Computed values

hafnia [Pca2_1], scandium dopant on a hafnium site (ScHf), charge 0, spin 1/2, about C1 symmetry, nucleus: O with 2 Hf at 2.02 to 2.11 Å and 1 Sc at 2.16 Å, 2.68 Å from the atom with the most spin | DD-PBE0 on HSE06 geometries (remark: a lower, rearranged state exists; the electron may be partly the host's own; the sign means little, as η is near 1) | ¹⁷O nuclear quadrupole coupling e²Qq/h -0.91 MHz
HfZrO4 [Pc], Mg on Hf's site next to N on O's site, polar orthorhombic phase, Hf and Zr in alternate (001) planes, charge +2, spin 1/2, on the O site with 2 Hf and 1 Zr at a mean 2.11 Å, about C1 symmetry, nucleus: O with 2 Hf at 2.10 to 2.36 Å and 2 Zr at 2.22 Å, 3.64 Å from the atom with the most spin | r2SCAN on HSE06 geometries | ¹⁷O nuclear quadrupole coupling e²Qq/h 0.96 MHz | atomic spin population (Voronoi partitioning) 0.008 electrons
HfSiO4 [I41/amd], Ni on Hf's site, charge 0, spin 1, about C1 symmetry, nucleus: O with 1 Si at 1.61 Å, 1 Ni at 2.05 Å and 1 Hf at 2.21 Å, 2.05 Å from the atom with the most spin | r2SCAN on HSE06 geometries | ¹⁷O nuclear quadrupole coupling e²Qq/h 3.16 MHz | atomic spin population (Voronoi partitioning) 0.039 electrons
α-aluminum oxide, carbon–yttrium defect pair (CAl–YAl), charge +2, spin 1/2, about C1 symmetry, nucleus: O with 2 Al at 1.76 to 1.81 Å and 1 Y at 2.02 Å, 2.39 Å from the atom with the most spin | r2SCAN on HSE06 geometries | ¹⁷O nuclear quadrupole coupling e²Qq/h -1.78 MHz | atomic spin population (Voronoi partitioning) 0.116 electrons